DFT results

## lizardite-1T (Mg3H4Si2O9), nanosheet, 2 ML
r2SCAN+D3(BJ) results
energy of cleavage: 0.99 J m⁻²

## ZrPt6Cu (No. 123)
r²SCAN results
volume per atom: 15.4 Å³ per atom

## La3Y3ScSe8 (R-3m), neutral Sc-on-La antisite, 30-atom cell, from the pure elements
BEEF-vdW results
remark: doubtful: it includes the strain energy of another functional's geometry
E_f: 1.07 eV

## Cu4CrSe4 (No. 121), In substituting for Cr, on 1 of 4 sublattice sites
PET-OMat-S (machine-learned potential) results
energy of substitution: 0.65 eV